Simulation summary

pristine p(2×2)-reconstructed Si(100) with buckled dimers, surface Si atom (bonded to 3 Si, and to O of the adsorbate; 0.4 Å below the adsorbate-free surface's top heavy atom) beside intact adsorbed CO2, adsorbed at a surface density of 0.85 × 10¹⁴ per cm² / r2SCAN ΔSCF on r2SCAN+rVV10 geometries / Si 2p3/2 XPS binding energy referred to the vacuum level of the surface before adsorption and calibrated to a single measured peak 104.72 eV / silicon 2p3/2 core-electron binding energy shift (ΔCEBE) from the same level in the substrate 0.48 eV / initial-state contribution to the substrate-referenced silicon 2p3/2 binding-energy shift 0.26 eV / Si 2p3/2 XPS shift due to final-state effects, measured from the substrate's own peak 0.22 eV